Calculated properties

Formula & Symmetry & Method & Remark & Enthalpy of formation [eV/atom] & experimental value \\
\hline
brookite TiO2 & Pbca & WC & doubtful: it includes the strain energy of another functional's geometry & -3.23 & formation enthalpy = -941.8 kJ/mol (brookite, 298 K) \\
ZnCdO4 & P21/c & HSE06 & - & -0.65 & - \\